CuPt-ordered InGaAs2 (space group R3m) by PET-OMat-S (machine-learned potential) -> cell volume per atom 27 Å³ per atom
MnFe2Ni2 (space group I4mm), -1% uniaxial strain along [001] by DFT (PBE) -> cell volume per atom 11 Å³ per atom